First-principles data

[r2SCAN meta-GGA] B3 aluminium arsenide, oxygen substituting for arsenic (O(As)), charge -1, Cs symmetry, local vibrational mode: the 3rd highest of 8, mostly of atoms other than the defect's O, in a phonon gap: share of the mode's kinetic energy (on an Al 1.85 Å from the defect's O, the higher in share of 2 such) = 0.18, share of the mode's kinetic energy (on an Al 1.85 Å from the defect's O, the lower in share of 2 such) = 0.18, share of the mode's kinetic energy (on the defect's O) = 0.10, share of the mode's kinetic energy (on an Al 1.98 Å from the defect's O) = 0.08, share of the mode's kinetic energy (on a nearby As, the higher in share of 2 such) = 0.03, share of the mode's kinetic energy (on a nearby As, the lower in share of 2 such) = 0.03
[PBEsol on r2SCAN+rVV10 geometries] a free-standing (011) film of 8 cation layers cut from polar orthorhombic (Pca21) ZrO2, polar axis c, 1×2 cell, with 3 × (OH⁻ added on the positive face and H⁺ added on the negative face) per 76 Å² cell (remark: not checked against measurements; includes the effect of the field from its faces' net charge; the bare film is only metastable; it may have no barrier to the lower form; only metastable): energy change from the bare film (per pair of charges put on the faces, taking up H2O, negative if favorable) = -2.247 eV
[HISS + transition-state theory with a kT/h prefactor] Si3≡Si• dangling bond near the HfSiO₄/Si(001) interface, 0.5 Å into the Si from interface 2, the lower (001) face of Si against HfSiO4, total charge 0, reaction: Si• + H2O → Si-OH + H (remark: one path at one site in one model; the released atom ends up bonded, not free; an end point may not be fully relaxed; more than one step, with one saddle converged; not checked against measurements): log10 of the zero-point-corrected reverse rate per second (at 125 °C) = -1.0, log10 of the zero-point-corrected reverse rate per second (at 400 °C) = 4.9
[PBE0-D3(BJ)/SMD//B3LYP-D4] the aqueous cleavage of the Ti-N bond of TiF3-NHTi(OH)3 (a cluster model of the oxidised surface of a nitride of Ti) by HF2⁻, 3 further explicit waters, etchant at 1 mol/L, a path on which the metal first binds the new group (remark: this method missed its lab check; the metal has fewer neighbors than in many solids, so may react far more easily than its film; the metal may hold too few waters; ωB97M-V's barriers on metals are below measured ones; forms with a further bridge, which can be much lower, were left out): Gibbs energy barrier at 25 °C (largest rise from the reactants or any minimum reached first) = 45.8 kJ/mol, log10 of the Eyring rate per bond in s⁻¹ (25 °C, 1 mol/L of etchant) = 4.8
[RPBE] PdSi (palladium monosilicide) (Pnma, No. 62), MnP-type structure, axes b < a < c, in tension along [100], other stresses relaxed (remark: not checked against measurements; in r2SCAN an instability sets in before the peak): engineering tensile strain at the peak stress = 20 %
[r2SCAN ΔSCF on r2SCAN+rVV10 geometries] β-phase Ga₂O₃ (010) facet with a hydroxyl layer of 5.8 terminally bound and 5.8 bridge-bonded OH per nm², O atom (in C5H7O2; bonded to C, and to Ga of the surface; accepting an H bond from O) of reacted acetylacetone (enol) (split into C5H7O2 (on Ga) and H (on O)), coverage 0.73 per nm² (remark: not checked against measurements; other products may be lower): core-level O 1s binding-energy shift (relative to O bonded to C in gaseous Hacac) = -0.61 eV, initial-state part of the O 1s shift (relative to O bonded to C in gaseous Hacac) = 0.66 eV, final-state (screening) part of the O 1s shift (relative to O bonded to C in gaseous Hacac) = -1.27 eV
[LAK on r2SCAN geometries] amorphous In-Zn oxide (In:Zn = 1:5), O atom (bonded to 4 Zn; 3.25 Å from the defect) at an O vacancy (charge 0; the missing O was bonded to 4 Zn; nearest metals Zn at 1.7 Å, Zn at 1.7 Å, Zn at 1.8 Å, Zn at 2.4 Å and Zn at 3.2 Å) (remark: such values missed their lab check; a learned potential made the glass): quadrupole coupling C_Q of ¹⁷O = -1.62 MHz
[r2SCAN meta-GGA] InGaZnO4 (R3m) with Ti on 4% of the In sites (4.9×10²⁰ cm⁻³), crystal with Ga and Zn in separate layers, periodic array of neutral dopants, at the undoped r2SCAN lattice, no spin-orbit coupling (remark: not checked against measurements): dopant scattering potential for electrons (rms matrix element times cell volume, between states 0.50 Å⁻¹ apart and 0.80 eV from the band edge) = 13 eV Å³
[r2SCAN meta-GGA] Pd₂Si (dipalladium silicide) (P6̄2m, No. 189), Beᵢ diffusion: Bader charge of Be (at the transition state) = 1.57 e, magnetic moment of Be (at the transition state) = 0 μB, relaxation volume (at the transition state) = 13.7 Å³, shortest Be-Pd distance (at the transition state) = 2.09 Å, shortest Be-Si distance (at the transition state) = 2.17 Å
[LAK on r2SCAN geometries] a-Ga-Zn-O (cation ratio Ga:Zn = 5:1), O atom (bonded to 2 Ga and 1 Zn; 2.72 Å from the defect) at two interstitial H from a split H2 (charge 0; as one H on metal and a hydroxyl; the metals nearest to either H are Ga at 1.6 Å, Ga at 2.4 Å, Ga at 2.5 Å, Zn at 2.8 Å and Ga at 3.0 Å) (remark: such values missed their lab check; a learned potential made the glass): quadrupole coupling C_Q of ¹⁷O = 5.21 MHz
[r2SCAN meta-GGA] zinc blende ZnSe, iron substituting for zinc (Fe(Zn)), net spin 5 μB at charge +1 and 4 μB at charge 0 (remark: this method missed its lab check): transition level above valence band (+1/0) = 0.43 eV, transition level below conduction band (+1/0) = 1.45 eV [expt.: ZnSe (F-43m): defect level above the valence band = 1.1 eV (for Fe, donor (0/+), substitutional on cation site)]
[r2SCAN on HSE06 geometries] 4H-carborundum (P6₃mc, No. 186), platinum interstitial (Ptᵢ), 4H polytype, charge +1, spin 1/2, about C1 symmetry, nucleus: C with 4 Si at 1.85 to 1.91 Å, 2.68 Å from the atom with the most spin: net spin on the atom (in its Voronoi cell) = 0.018 electrons